First-principles data

At the MACE-MPA-0+D3(BJ) (machine-learned potential) level, K2LiScCl6 (I4/m) shows an average volume per atom of 24.4 Å3/atom. According to r2SCAN+D3(BJ)-ATM, the point defect V_S× (site 2 of 4) in a sheet of ScPS4 (36-atom cell) (remark: doubtful) has an E_vac − E_VBM of 6.21 eV. According to r2SCAN+rVV10, CrSnO4(100) (I-4m2) (7.6 Å film) has a largest local spin magnetic moment μ_spin of 1.789 μ_B. According to PBEsol, the point defect Hf_La in LaCuO3 (R-3c) (1 in 8) has a density of electronic states g(E) within roughly 0.4 eV on either side of the Fermi level of 0.299 states/eV per atom. At the r2SCAN+D3(BJ) level, the point defect V_Se× (site 1 of 8) in ZrSn4S2Se8 (P3m1) (45-atom cell) shows an average outward movement of the atoms coordinating the defect site of 0.059 Å and a max. displacement of host atoms of 0.586 Å. According to HSE06, Rb2TlP (Amm2) has a theoretical band gap E_g of 0.75 eV. At the r²SCAN level, S substituting for N (site 3 of 7) in ScGa3Al3N7 (Cm) (1 in 21) shows a total magnetic moment per cell of 1 μ_B and a largest local spin magnetic moment μ_spin of 0.089 μ_B. According to r2SCAN+rVV10, Mn substituting for Ti in β-Ti3Au (Pm-3n) (1 in 24) (remark: doubtful: the cells may be in different spin or electronic states, so their differences needn't come from the stated change) has a density of electronic states g(E) within roughly 0.4 eV on either side of the Fermi level of 0.820 states/eV per atom. At the LDA level, Cs2PbBr4 (C2/m) (remark: doubtful) shows a CBM effective mass of 0.63 m_0. At the PBEsol level, Mn2CoPd3Ni9 (Cm) shows a theoretical band gap E_g of 0.00 eV. According to PBEsol, Al5NP3As(100) (Imm2) (7.5 Å film) has a theoretical E_g^dir of 0.953 eV. At the PBEsol level, K2CuIrH6(11-20) (P-3m1) (11.3 Å film) shows an electron affinity of 2.00 eV. According to PBEsol, the point defect Ba_Ca in CaNbRh (P4/nmm) (1 in 8) has a substitution energy of 0.72 eV. At the r²SCAN level, the point defect Sn_Ge (next to 6 Ni and 3 Pd) in PdNiGe (P31m) (1 in 9) shows a substitution energy of 0.93 eV. According to SOGGA, CoNi2Zn(100) (I4/mmm) (7.1 Å film) has a work function of 4.70 eV. According to vdW-DF3-opt2, AgCu(100) (P4/nmm) (8.5 Å film) has a theoretical band gap E_g of 0.00 eV. According to AM05, the point defect Si_C (next to 3 Nb and 3 Ta) in Hf2Ta3Nb2C7 (R-3m) (14.3% Si) has a density of electronic states g(E) within roughly 0.4 eV on either side of the Fermi level of 0.416 states/eV per atom. According to PET-OMat-S (machine-learned potential), LaGd5PtMg2 (Amm2) has a K_0 of 37 GPa. At the r²SCAN level, Ta3W2Mo(110) (P4/mmm) (6.8 Å film) shows a surface energy σ of 3.09 J m-2. According to PET-OMat-S (machine-learned potential), Mg2Cd3S4Te(11-20) (R3m) (6.3 Å film) has a surface energy σ of 0.37 J m-2. At the sX-LDA level, Al5PAsSb3 (Imm2) shows a theoretical E_g^dir of 1.258 eV. At the HSE06 level, Ta4W5 (I4/mmm) shows a density of electronic states g(E) within roughly 0.4 eV on either side of the Fermi level of 0.587 states/eV per atom. At the LDA level, Hf3AuCu2Zn3 (P-62m) (remark: doubtful: it includes the strain energy of another functional's geometry) shows a formation energy from the elements of -0.30 eV atom⁻¹. At the r²SCAN level, the (11-20) surface of Au3Ag (P-6m2) (5.7 Å film) shows a surface energy σ of 1.02 J m-2.